Calculated properties

amorphous In-Ga-Zn-O (In:Ga:Zn = 3:2:1), Zn atom (neighbours O at 1.94, 2.04, 2.10 and 2.10 Å; nearest metal Ga at 2.81 Å; 3.31 Å from the defect) at an O vacancy holding one H (charge 0; as H on metal; the missing O was bonded to 2 In and 1 Ga; nearest metals Ga at 1.9 Å, In at 2.0 Å, In at 2.3 Å, Ga at 3.3 Å and Zn at 3.4 Å)
functional: LAK on r2SCAN geometries
remark: a learned potential made the glass; it may ionize in a larger cell; this form is never the stable one in HSE06
s-orbital spin population in the atom's PAW sphere: 0.011 electrons
n_p↑ − n_p↓ within the atomic PAW sphere: 0.016 electrons
d component of the site-projected spin magnetisation (PAW sphere): 0.018 electrons

amorphous Ga2O3 (a-Ga2O3), Ga atom (neighbours O at 1.87, 1.92 and 1.94 Å; nearest metal Ga at 2.88 Å; 1.91 Å from the defect) with the most spin in its sphere at an O vacancy (charge +1; the missing O was bonded to 2 Ga; nearest metals Ga at 1.7 Å, Ga at 1.9 Å, Ga at 3.0 Å, Ga at 3.5 Å and Ga at 3.6 Å)
functional: LAK on r2SCAN geometries
remark: a learned potential made the glass; this form is never the stable one in HSE06
s-orbital spin population in the atom's PAW sphere: 0.152 electrons
n_p↑ − n_p↓ within the atomic PAW sphere: 0.114 electrons
d component of the site-projected spin magnetisation (PAW sphere): -0.001 electrons

a-InGaZnO4 model prepared by cooling at 270 K/ps, In atom (neighbours O at 2.13, 2.15, 2.19 and 2.21 Å; nearest metal Zn at 3.01 Å; 1.92 Å from the defect) with the most spin in its sphere at an O vacancy (charge +1; the missing O was bonded to 1 In and 2 Zn; nearest metals Zn at 1.7 Å, In at 1.9 Å, Zn at 2.3 Å, In at 3.3 Å and Zn at 3.3 Å)
functional: LAK on r2SCAN geometries
remark: a learned potential made the glass; it may ionize in a larger cell; this form is never the stable one in HSE06
s-orbital spin population in the atom's PAW sphere: 0.134 electrons
n_p↑ − n_p↓ within the atomic PAW sphere: 0.079 electrons
d component of the site-projected spin magnetisation (PAW sphere): 0.004 electrons

amorphous In-Ga-Zn-O (In:Ga:Zn = 2:1:2), In atom (neighbours O at 2.14, 2.15, 2.27 and 2.30 Å; nearest metal Zn at 3.29 Å; 2.18 Å from the defect) with the most spin in its sphere at an O vacancy (charge +1; the missing O was bonded to 1 In and 3 Zn; nearest metals In at 2.2 Å, Zn at 2.2 Å, Zn at 2.3 Å, Zn at 2.5 Å and Zn at 3.7 Å)
functional: HSE06 on r2SCAN geometries
remark: a learned potential made the glass; it may ionize in a larger cell; this form is never the stable one in HSE06
s-orbital spin population in the atom's PAW sphere: 0.180 electrons
n_p↑ − n_p↓ within the atomic PAW sphere: 0.068 electrons
d component of the site-projected spin magnetisation (PAW sphere): 0.003 electrons